At the r²SCAN+rVV10 and r²SCAN level, HgAsP (space group P3m1, No. 156) shows a largest harvesting figure of 0.18 GPa.
At the r²SCAN+rVV10 and r²SCAN level, In<sub>4</sub>SiS<sub>4</sub> (space group Cc, No. 9) shows a largest harvesting figure of 1.4 GPa.
At the r²SCAN+rVV10 and r²SCAN level, SmK2P2S7 (space group C2, no. 5) shows a largest harvesting figure of 0.11 GPa.